Task: estimate the r2SCAN result for Sc2GaN3 (Cmc21).
Answer: formation energy from the elements -1.47 eV per atom

Task: estimate the r2SCAN result for B<sub>4</sub>CoV (No. 166).
Answer: ρ<sub>calc</sub> 5.57 g/cm^3, signed distance to the hull of all other phases (positive above) 89 meV/atom, cohesive energy 6.10 eV per atom and density of states at the Fermi energy 0.36 per eV per atom